DFT results

Formula  Space group  Case  Method  Remark  E_surf [J m-2]
Os5Ti4Ge  C2/m  (310)-oriented surface  r2SCAN  -  3.0
SnAl2ZnRu4  P4/mmm  (111)-oriented surface  r2SCAN+rVV10  -  2.4
Bi6CuNi  Pmn21  (011)-oriented surface, non-spin-polarized  r2SCAN  -  0.2
Ag23PbHgO32P7  P1  (001)-oriented surface  r2SCAN  perhaps lowered by a distortion  0.5
Al3Zr2C4  P63/mmc  (0001)-oriented surface  r2SCAN  -  1.7
HfSeS  P-3m1  (0001)-oriented surface  r2SCAN  -  0.0
hexagonal Laves phase Co3Mn2Ge  -  (10-13)-oriented surface  r2SCAN  -  1.9
MgCa2TeO6  P21/c  (011)-oriented surface  r2SCAN  -  1.4
Cu2Y  P6/mmm  (10-12)-oriented surface  r2SCAN  -  1.4
PbGe51  R3  (12-32)-oriented surface  r2SCAN  -  1.1
Os3ReTa3Lu  R-3m  (10-11)-oriented surface  r2SCAN  -  2.5
Ir2LaSi  I41/amd  (116)-oriented surface  r2SCAN  -  1.5
VO2F  Pcca  (012)-oriented surface  r2SCAN+rVV10  -  0.2
CdBe3Se4  Pna21  (340) surface  r2SCAN+rVV10  -  0.6
In4Ni14MgSbN4  P21/m  (001)-oriented surface, non-spin-polarized  r2SCAN  -  0.9
Rh4Dy3Ge13  Pm-3n  (110)-oriented surface  r2SCAN  -  1.0